formula & case & theory & remark & ¹⁷O C_Q [MHz] & EFG asymmetry parameter η \\
\hline
amorphous InGaZnO$_4$ cooled from the melt at 3 K/ps & O atom (bonded to 1 In, 1 Ga and 1 Zn; 3.52 Å from the defect) at interstitial H (charge -1; as a hydroxyl; nearest metals In at 2.5 Å, Zn at 2.6 Å, In at 2.6 Å, Ga at 2.8 Å and Zn at 2.8 Å) & DFT (r2SCAN) & such values missed their lab check; a learned potential made the glass; it may ionize in a larger cell; metals trap two of the electrons, and in HSE06 such forms are almost never as stable as charge +1 & -2.33 & 0.89 \\